First-principles data

1. trigonal cadmium metaarsenate (CdAs2O6) [P-31m]: GGA-PBE calculated direct band gap 2.332 eV
2. indium nitride (InN): GGA-PBE calculated Eg 0.00 eV [lab value: band gap = 0.7 eV (300 K, direct)]
3. rhombohedral molybdenum disulphide, free-standing 2D crystal, 3-layer: rev-vdW-DF2 (remark: doubtful) electron affinity (EA) 4.52 eV [lab value: MoS2 (P63/mmc): electron affinity = 4 eV]
4. rhombohedral PbCdS2 [R-3m], (10-10) slab, 5.8 Å thin film: GGA-PBEsol nearest-neighbor distance averaged over all atoms 2.561 angstrom, z_max − z_min of the slab's atomic positions 4.820 angstrom, minimum atomic pair distance r_min 2.433 angstrom
5. tetragonal ReSTe [I-4m2], neutral vacancy on the sulfur sublattice, 24-atom supercell, referenced to the pure elements: GGA-PBEsol ΔEf 3.85 eV
6. monoclinic PdNiGeSi [P2_1/m], (010) slab, 5.1 Å thin film: GGA-PBE work function 4.46 eV
7. tetragonal MoPO5 [P4/n]: GGA-PBE total magnetic moment per atom 0.14 μ_B/atom
8. tetragonal CdNi2O4 [I4_1/amd]: CHGNet 0.3.0 (machine-learned potential) average volume per atom 11.6 Å^3/atom